DFT results

UHCl$_6$ [P$\bar{1}$] / r2SCAN+rVV10 / net magnetic moment 0.12 μB per atom
Li3V2O2(PO4)2 [P-1] / r2SCAN+U / electrons per atom (filled shells, V 3d) 3.0 / band centre from the valence band top (filled shells, V 3d) -3.29 eV / electrons per atom (filled shells, P 3p) 1.0 / band centre from the valence band top (filled shells, P 3p) -7.24 eV / electrons per atom (filled shells, O 2p) 5.1 / band centre from the valence band top (filled shells, O 2p) -4.69 eV